When a Mo atom (bonded to 2 O and 2 Cl, and to F of the surface) of intact adsorbed MoO2Cl2 on fluorinated (-111) face of monoclinic-phase HfO<sub>2</sub> carrying 18.3 fluorine atoms per square nanometer (adsorbate coverage of 0.76 per nm²) is calculated with r2SCAN+rVV10 (remark: the surface is metastable, as it has a lower form; a bond of the surface opens), the d<sub>min</sub>(Mo–O) is 1.66 Å, the largest bonded Mo–O distance is 1.75 Å, the d<sub>min</sub>(Mo–Cl) is 2.22 Å, the largest bonded Mo–Cl distance is 2.24 Å, the Mo(adsorbate)-F(surface) bond distance is 2.34 Å and the height above the topmost non-hydrogen atom of the adsorbate-free surface is 1.3 Å.